First-principles data

With GGA-PBEsol, we obtain for aluminum on the lead site in PbGe (space group F-43m) (Al doping level: 25%) a lattice constant a of 6.157 Å, a mean distance from the doped site to its 4 nearest neighbours of 2.521 Å and a change in volume per atom of -7.070 %.
Calculations on CuGaSSe (space group Cc) with GGA-PBEsol yield a lattice constant a of 7.676 Å, a lattice constant b of 7.677 Å, a lattice constant c of 6.590 Å, a density of 5.115 g/cm³, a mean distance to the nearest neighbour of 2.303 Å and a β of the conventional cell of 125.2 °.